First-principles data

Lu3AuC in Pm-3m | r²SCAN | total magnetic moment per atom: 0.23 Bohr magnetons per atom
KNa4F5 in I4/mmm | r²SCAN+U | atomic volume: 13.8 Å³/atom
Cs2AgO in C2/m, #12 | r²SCAN | total magnetic moment per atom: 0.00 Bohr magnetons per atom
Mg3PoSe2 in P63/mmc, #194 | r²SCAN+rVV10 | ΔHf: -1.16 eV per atom
MnIrPtZn in P4mm, #99 | r²SCAN | ΔHf: -0.49 eV per atom
Y3SbSe6 in Pm, #6 | HSE | computed Eg (direct): 1.63 eV
AlRuO4 in I41md, #109 | HSE | computed VBM–CBM gap: 1.46 eV
Na4Fe3O8 in P212121, #19 | r²SCAN+U | density ρ: 3.75 g/cc | energy relative to the most stable decomposition products: 64 meV/atom
Ba2GeP4 in I-42d, #122 | r²SCAN | ΔHf: -0.87 eV per atom
MnF2 in Fd-3m, #227 | r²SCAN | ΔHf: -2.67 eV per atom [measured: MnF2 (P42/mnm): formation enthalpy -189 kcal/mol (single crystal, 298 K)]
CsMoCl3 in C2/c | r²SCAN+U+rVV10 | density ρ: 3.75 g/cc | energy relative to the most stable decomposition products: 126 meV/atom
MnSe in P4/nmm, #129 | HSE | computed VBM–CBM gap: 2.58 eV [measured: MnSe (NaCl type, Fm-3m): band gap 2.5 eV]